Simulation summary

DFT-HSE06 gives CoAgGaSe2S (space group P1) (remark: not the ground state) a density of 5.102 g/cm³, a mean distance to the nearest neighbour of 2.374 Å, a lattice constant a of 6.946 Å, a lattice constant b of 6.976 Å, a lattice constant c of 7.050 Å and a mean distance from the Co site to its 4 nearest neighbours of 2.408 Å.